DFT results

B1 KCl, at the lattice parameters of TlCl by GW (G₀W₀@PBE) -> calculated band gap Eg 8.11 eV; vs observed: unstrained KCl (rocksalt, Fm-3m): band gap 8.6 eV (80 K, direct, Γ15(3/2)-Γ1 interband threshold, optical absorption)